{"formula": "the aqueous reaction H2O + SiHF2(OH) → SiF2(OH)2 + H2", "case": "undissociated molecules at 1 mol/L in pure water, no explicit solvent", "xc": "ωB97M-V/C-PCM//B3LYP-D4", "remark": "checked against only a few measurements", "change in Gibbs energy on reaction at 25 °C [kJ/mol]": -93.7}
{"formula": "aqueous-phase reaction between H₂O₂ and SiH(OH)(GeH₃)₂ forming H₂O and Si(OH)₂(GeH₃)₂", "case": "undissociated molecules at 1 mol/L in pure water, no explicit solvent", "xc": "PBE0-D3(BJ)/SMD//B3LYP-D4", "remark": "checked against only a few measurements", "change in Gibbs energy on reaction at 25 °C [kJ/mol]": -425.4}
{"formula": "aqueous-phase reaction between HF and GeH₂(SiH₃)₂ forming GeHF(SiH₃)₂ and H₂", "case": "undissociated molecules at 1 mol/L in pure water, no explicit solvent", "xc": "r2SCAN-D4/SMD//B3LYP-D4", "remark": "checked against only a few measurements; the continuum hydrates HF too weakly", "change in Gibbs energy on reaction at 25 °C [kJ/mol]": -25.2}
{"formula": "aqueous-phase reaction between H₂O and InCl₂(PH₂)(H₂O) forming PH₃ and InCl₂(OH)(H₂O)", "case": "undissociated molecules at 1 mol/L in pure water, no explicit solvent", "xc": "r2SCAN-D4/SMD//B3LYP-D4", "remark": "checked against only a few measurements", "change in Gibbs energy on reaction at 25 °C [kJ/mol]": 32.6}
{"formula": "aqueous reaction H15FSi10 (SMILES F[Si]12[SiH2][SiH]3[SiH2][SiH]([SiH2][SiH]([SiH2]3)[SiH2]1)[SiH2]2) + H2O2 → H15FOSi10 (SMILES F[Si]12O[SiH2][SiH]3[SiH2][SiH]([SiH2][SiH]([SiH2]3)[SiH2]1)[SiH2]2) + H2O", "case": "undissociated molecules at 1 mol/L in pure water, no explicit solvent", "xc": "ωB97M-V/C-PCM//B3LYP-D4", "remark": "checked against only a few measurements", "change in Gibbs energy on reaction at 25 °C [kJ/mol]": -501.8}
{"formula": "aqueous reaction HF + H16Ge10O2 (SMILES [OH][Ge]1([OH])[GeH]2[GeH2][GeH]3[GeH2][GeH]([GeH2]2)[GeH2][GeH]1[GeH2]3) → H17FGe10O2 (SMILES [OH][Ge]([OH])([F])[GeH]1[GeH2][GeH]2[GeH2][GeH2][GeH2][GeH]([GeH2]2)[GeH2]1)", "case": "undissociated molecules at 1 mol/L in pure water, no explicit solvent", "xc": "ωB97M-V/C-PCM//B3LYP-D4", "remark": "checked against only a few measurements", "change in Gibbs energy on reaction at 25 °C [kJ/mol]": -2.7}
{"formula": "aqueous-phase reaction between CH₃C(O)OOH and SiHF(GeH₃)₂ forming CH₃COOH and SiF(OH)(GeH₃)₂", "case": "undissociated molecules at 1 mol/L in pure water, no explicit solvent", "xc": "LC-ωPBE-D3(BJ)/SMD//B3LYP-D4", "remark": "checked against only a few measurements", "change in Gibbs energy on reaction at 25 °C [kJ/mol]": -439.1}
{"formula": "aqueous-phase reaction between CH₃C(O)OOH and Si(OH)(CH₃)(SiH₃)₂ forming CH₃COOH and Si(OH)(CH₃)(SiH₃)(OSiH₃)", "case": "undissociated molecules at 1 mol/L in pure water, no explicit solvent", "xc": "PBE0-D3(BJ)/SMD//B3LYP-D4", "remark": "checked against only a few measurements", "change in Gibbs energy on reaction at 25 °C [kJ/mol]": -508.0}